Calculated properties

DFT-r2SCAN predicts that the (001) facet of intermetallic TaPt2 in Cmcm (TaPt2-terminated, with TaPt2 beneath) has a Δz of surface Ta (positive away from the slab center) of -0.08 Å and a Δz of surface Pt (positive away from the slab center) of -0.05 Å.
r²SCAN+rVV10 gives the (110) facet of barium bismuth oxide (Ba6Bi3O) in Cmc2_1 (Ba-terminated, with Bi and Ba beneath) a Δz of surface Ba (positive away from the slab center) of -0.08 Å.
DFT-r2SCAN gives the (110) facet of intermetallic Rb3AuPb4 in Pmmn (terminated by a half layer of Rb, with Rb and Pb beneath) a Δz of surface Rb (positive away from the slab center) of -0.36 Å.
DFT-r2SCAN predicts that the (110) surface of NiCu3 in Pm-3m (ending in half a plane of NiCu over 2 Cu) has a Δz of surface Ni (positive away from the slab center) of -0.19 Å and a Δz of surface Cu (positive away from the slab center) of -0.14 Å.